Simulation summary

KSr3Br7 [Cmcm]
functional: r2SCAN+rVV10
electrons per atom (filled shells, K 3p): 6.0
band centre from the valence band top (filled shells, K 3p): -11.85 eV
electrons per atom (filled shells, Br 4p): 5.8
band centre from the valence band top (filled shells, Br 4p): -1.39 eV

hexagonal Cs3Sb [P63/mmc]
functional: r2SCAN+rVV10
hole mass (in the ab plane): 1.9 m_e
hole mass (along c): 2.3 m_e

cubic Ti3Pt [Pm-3n]
functional: r2SCAN
absorption of a small sphere in water (400 to 700 nm): 18 μm²/μm³
absorption of a small sphere in water (700 to 1350 nm): 3.2 μm²/μm³

monoclinic Sc2(SeO4)3 [P21/c]
functional: r2SCAN
elastic constant (C46): -3.5 GPa

monoclinic Rb2Gd4Ag4S9 [C2/m]
functional: r2SCAN
electrons per atom (filled shells, Rb 4p): 6.0
band centre from the valence band top (filled shells, Rb 4p): -10.55 eV
electrons per atom (filled shells, Ag 4d): 9.8
band centre from the valence band top (filled shells, Ag 4d): -3.62 eV
electrons per atom (filled shells, Gd 5d): 1.8
electrons per atom (filled shells, Gd 4f): 7.1

orthorhombic SrBiO2Br [Cmcm]
functional: r2SCAN
field gradient Vzz (Sr): 4.33 ×10²¹ V/m²
field gradient's asymmetry (Sr): 0.36
quadrupole coupling size (Sr): 31.9 MHz
highest NQR line (Sr): 5.26 MHz
field gradient Vzz (Bi): -37.2 ×10²¹ V/m²
field gradient's asymmetry (Bi): 0.34

tetragonal Rb2KMn2F7 [I4/mmm]
functional: HSE06
sizes of the largest moments within atomic spheres (Mn): 4.25 μB

Sc4ZrZn [P4/mmm]
functional: r2SCAN
mean Bader charge (Sc): 0.93 e
mean Bader charge (Zr): -1.58 e
mean Bader charge (Zn): -2.13 e

melilite-type Sm2Be2GeO7
functional: HSE06
remark: 4f levels left out
computed least direct gap: 6.34 eV

ZrGa3 [I4/mmm]
functional: r2SCAN
interband ε2 (0.5 eV): 19
interband ε2 (0.75 eV): 14
interband ε2 (1 eV): 14
interband ε2 (1.25 eV): 15
interband ε2 (1.5 eV): 20
interband ε2 (2 eV): 23

tetragonal RbMnTe2 [I-4m2]
functional: r2SCAN+rVV10
bulk modulus: 25 GPa

CaAl2B28 [P1]
functional: HSE06
computed band gap: 1.39 eV